Task: estimate the r²SCAN+rVV10 result for one Ne atom in GeSe2 in non-crystalline form (saddle point at a single cell's diffusion bottleneck, whose center is 2.62 Å from the closest atom of the guest-free glass, closest contact d(Ne–Se) = 2.84 Å) (remark: a learned potential made the glass).
Answer: Bader charge on Ne -0.06 e, max. glass-atom displacement 0.50 angstrom and glass strain energy 0.17 eV

Q: What does r²SCAN+rVV10 give for one Ne atom in HfAl2O5 in non-crystalline form (at one cell's bottleneck, in a ring of 2 Al, 2 Hf and 4 O atoms, centred 1.65 Å from the nearest atom of the undisturbed glass, closest contact Ne to Al 2.11 Å, at the transition state) (remark: a learned potential made the glass; bonds of the glass change)?
A: The Bader charge on Ne is -0.07 e, the max. glass-atom displacement is 0.51 angstrom and the glass strain energy is 1.12 eV.

Task: estimate the r²SCAN+rVV10 result for one Ne atom in Sc2O3 in non-crystalline form (saddle point at a single cell's diffusion bottleneck, whose center is 2.14 Å from the closest atom of the guest-free glass, closest contact d(Ne–Sc) = 2.31 Å) (remark: a learned potential made the glass; bonds of the glass change; the gas only turns or shifts at the saddle).
Answer: Bader charge on Ne -0.06 e, max. glass-atom displacement 1.02 angstrom and glass strain energy 1.88 eV